Calculated properties

crystal; space group; theory; result
Mg2LiNaN2; P4/nmm; DFT-HSE06; theoretical band-gap energy 2.67 eV
rock-salt InSb; -; DFT-r2SCAN; net spin moment 0.00 Bohr magnetons per atom